First-principles data

crystal  case  functional  remark  activation energy from the adsorbed state [eV]  largest forward energy span between any two states of the reaction profile, including desorption [eV]
amorphous SiO2 with a surface OH density of 4.1 nm⁻²  etch step (*O)SiF3 + HCl(g) + NH3(g) → *OH + NH3(g) + SiClF3(g) (HCl breaking the last Si-O back bond, with NH3 as the proton's relay; once the site has reacted with 2 HF), at the Si that starts bonded to F at 1.56, F at 1.57, F at 1.57 and O at 1.60 Å, whose 1.60 Å bond breaks, 1.45 nm² cell  RPBE//r²SCAN+rVV10  r2SCAN+rVV10 missed its lab check on barriers; a barrierless path may exist; a higher saddle may lie on the way; a proton is already shared or passed in the adsorbed state; one patch of a glass that a learned potential made; one site of one small amorphous model; the saddle covers only a later part of the step; the surface is metastable, as it has a lower form  1.06  1.06